Calculated properties

DFT (PBE) predicts that ZnHg4S2Te3 (R3m) has an energy of formation of -0.17 eV per atom.